- substrate-free ZrO2 film with a thickness of 8 cation layers, cut parallel to the (101) plane of the polar Pca21 crystal, polar along c, added OH⁻/H⁺ ion pairs at 2 per 37 Å² cell, anion on the positive face and cation on the negative: r²SCAN+rVV10 (remark: not checked against measurements) parent bulk phase energy with the monoclinic (P21/c) bulk set to zero 34.8 meV per cation
- t-Hf0.5Zr0.5O2 (100) slab in vacuum (P42/nmc, 8 cation layers), Miller indices referred to a 3.6 × 3.6 × 5.2 Å cell, alternating Hf and Zr planes, 1 O each replaced by 2 F per surface per 37 Å² cell: PBEsol on r²SCAN+rVV10 geometries (remark: not checked against measurements) parent bulk phase energy with the monoclinic (P21/c) bulk set to zero 106.7 meV per cation
- nonpolar o-phase (Pbcn) HfO2 (011) film with 5 layers of metal ions and vacuum on both sides, clean slab, indexed to a 4.9 × 5.7 × 5.2 Å bulk cell: HSE06 on r²SCAN+rVV10 geometries (remark: not checked against measurements) parent bulk phase energy with the monoclinic (P21/c) bulk set to zero 65.5 meV per cation